orthorhombic zinc silicon nitride (Pna2_1, No. 33), silicon-site iron (FeSi), 25% Fe doping; HLE16; net spin moment of the cell: 4 μB; largest spin moment on one atom: 3.524 μB
cubic Bi4Si3O12 (bismuth orthosilicate) (I-43d, No. 220), bismuth-site cadmium (CdBi), sublattice concentration 1/8; DFT-r2SCAN; net spin moment of the cell: 1 μB; largest spin moment on one atom: 0.067 μB